Calculated properties

| formula | system | functional | remark | axial ⁵¹V hyperfine coupling b (A∥ = a + 2b) [MHz] |
|---|---|---|---|---|
| zinc-blende BN | vanadium substituting for B, charge +1, spin 1/2, about D2d symmetry, nucleus: V with 4 N at 1.79 Å, part of the defect and with the most spin | PBEsol on HSE06 geometries | transition-metal guests' couplings missed their lab check; not a gapped ground state in this method; the orbital term is left out, and may be large | -63.8 |